Calculated properties

Compound, Space group, Case, Theory, Remark, Result
"Ge(100)-(2×1), with one OH and one H on each dimer, and every OH on the same side of the row", -, "Si atom (in SiH2; bonded to 2 H, and to O and Ge of the surface) of reacted Si2H6 (split into H3OSi (with OH from the slab, on Ge) and H4Si (with no bond to the surface)), coverage 0.78 per nm²", r2SCAN on r2SCAN+rVV10 geometries, other products may be lower, ground-state q_Bader(Si) 2.30 e; Bader charge of Si with the core hole (hole charge included) 1.52 e; core-hole-induced increase in the adsorbate's Bader electron count (overestimates CT) 0.93
bare Pd(111) surface, -, "Si atom (in Cl3Si; bonded to 3 Cl, and to 3 Pd of the surface) of reacted SiHCl3 (split into Cl3Si (on Pd) and H (on Pd)), adsorbed at an areal density of 0.95/nm²", r2SCAN on r2SCAN+rVV10 geometries, other products may be lower, ground-state q_Bader(Si) 2.19 e; Bader charge of Si with the core hole (hole charge included) 1.35 e; core-hole-induced increase in the adsorbate's Bader electron count (overestimates CT) 1.19
Si(100)-(2×1) with the dangling bond of every dimer atom saturated by one F, -, "surface Si atom (bonded to 3 Si, and to Si of the adsorbate; 1.5 Å below the adsorbate-free surface's top heavy atom) beside reacted Si2H6 (split into H4Si (with no bond to the surface) and FH2Si (with F from the slab, on Si)), adsorbed at an areal density of 0.85/nm²", r2SCAN on r2SCAN+rVV10 geometries, other products may be lower, ground-state q_Bader(Si) -0.03 e; Bader charge of Si with the core hole (hole charge included) -1.48 e
bare Si0.5Ge0.5(100) in the p(2×2) buckled-dimer reconstruction, -, "Si atom (bonded to 3 C and Cl) of intact adsorbed SiMe3Cl, adsorbed at an areal density of 0.82/nm²", r2SCAN on r2SCAN+rVV10 geometries, "one random arrangement of the alloy; at best metastable, as a reacted form is lower", ground-state q_Bader(Si) 2.79 e; Bader charge of Si with the core hole (hole charge included) 1.81 e; core-hole-induced increase in the adsorbate's Bader electron count (overestimates CT) 0.19
hexagonal La2O3 with a bare (0001) surface, -, "Si atom (in Cl2HSi; bonded to H and 2 Cl, and to O of the surface) of reacted SiHCl3 (split into Cl2HSi (on La and O) and Cl (on La)), adsorbed at an areal density of 0.83/nm²", r2SCAN on r2SCAN+rVV10 geometries, other products may be lower, ground-state q_Bader(Si) 2.89 e
bare Al(111), -, "Si atom (bonded to H and 3 Cl, and to Al of the surface) of intact adsorbed SiHCl3, coverage 0.91 per nm²", r2SCAN on r2SCAN+rVV10 geometries, "partly dissociated, with a bond stretched by over 18%; at best metastable, as a reacted form is lower", ground-state q_Bader(Si) 1.35 e; Bader charge of Si with the core hole (hole charge included) 0.87 e; core-hole-induced increase in the adsorbate's Bader electron count (overestimates CT) 0.66
Si atom inserted into amorphous Mo2C, -, "relaxed from the largest voids, site-averaged", r2SCAN, a learned potential made the glass, Bader charge of Si at its equilibrium site 0.20 e; V_Bader(Si) at the energy minimum 11.8 Å^3; Si magnetic moment at the energy minimum 0 μ_B; minimum interatomic distance to Si at its resting site 2.13 Å
Ru(0001)/a-SiO2/Ru(0001) (+1.1 O/nm²), -, Si atom (bonded to 3 O at 1.61 to 1.67 Å and 1 Si at 2.51 Å; 1.2 Å from the defect's centre; 3.5 Å into the amorphous SiO2 from the electrode's outer plane) at an O vacancy (3.8 Å into the amorphous SiO2 from the electrode's outer plane) in a stack, r2SCAN, one small model of the interface, q_Bader(Si) in the ground state 2.61 e; number of extra electrons on the core-ionised atom in bands within approximately 1 eV of the Fermi level 0.01
(101)-oriented α-cristobalite SiO2 with surface concentrations of 2.4 × 10¹⁴ OSi(CH3)3/cm² and 2.4 × 10¹⁴ OH/cm², -, "Si atom (in a molecule with no bond to the surface; bonded to 3 O and C) of intact adsorbed (3-aminopropyl)triethoxysilane, adsorbed at an areal density of 0.61/nm²", r2SCAN on r2SCAN+rVV10 geometries, one of several forms of this termination, ground-state q_Bader(Si) 3.09 e; Bader charge of Si with the core hole (hole charge included) 2.95 e; core-hole-induced increase in the adsorbate's Bader electron count (overestimates CT) 0.07
4H-carborundum, -, "C–O defect pair (C_{i}–O_{i}), 4H polytype, charge -2, on the C site with 4 Si at 1.88 to 1.90 Å, atom: Si with 1 O at 1.86 Å and 5 C at 1.86 to 2.36 Å, 1.9 Å from the defect", r2SCAN, -, Si Bader charge q (ground state) 2.79 e; Si Bader charge variation ΔQ with respect to the perfect lattice 0.06 e
VN, P-6m2, "Si migration by the vacancy mechanism, on N's site, paired with a vacancy of N", r2SCAN, a structure wasn't relaxed in its final electronic state, Bader charge of Si in the lowest-energy configuration -0.45 e; Si magnetic moment in the lowest-energy configuration 0 μ_B; relaxation volume in the lowest-energy state 11.8 Å^3; nearest silicon-vanadium separation in the lowest-energy state 2.18 Å; nearest silicon-nitrogen separation in the lowest-energy state 2.76 Å
bare (001) surface of C54-TiSi2, -, "Si atom (in SiH2; bonded to 2 H, and to 2 Si and 2 Ti of the surface) of reacted SiH3Cl (split into SiH3 (on Si and Ti) and Cl (on Ti)), adsorbed at an areal density of 0.64/nm²", r2SCAN on r2SCAN+rVV10 geometries, "the thin slab distorts; the surface is metastable, as it has a lower form; other products may be lower", ground-state q_Bader(Si) 1.36 e; Bader charge of Si with the core hole (hole charge included) -0.10 e; core-hole-induced increase in the adsorbate's Bader electron count (overestimates CT) 1.93